| crystal | case | functional | remark | isotropic hyperfine parameter a(⁶⁹Ga) [MHz] | dipolar hyperfine coupling T(⁶⁹Ga) (A∥ = A_iso + 2T) [MHz] |
|---|---|---|---|---|---|
| gallium nitride GaN | Sr substituting for Ga, charge 0, spin 1/2, about Cs symmetry, nucleus: Ga with 4 N at 1.94 to 2.00 Å, 4.94 Å from the atom with the most spin | DD-PBE0 on HSE06 geometries | the isotropic part lacks core polarization | -4.89 | 0.17 |
| monoclinic Ga2O3 | Sr substituting for Ga, charge +2, spin 3/2, on the Ga site with 6 O at a mean 2.00 Å, about Cs symmetry, nucleus: Ga with 4 O at 1.83 to 1.92 Å, 4.67 Å from the atom with the most spin, mean of 2 alike | r²SCAN on HSE06 geometries | a lower, rearranged state exists; a state with opposed spins is lower; the ground state is unsure; the isotropic part lacks core polarization; in a test radical the isotropic part was over 25% off the all-electron value | -17.8 | 0.29 |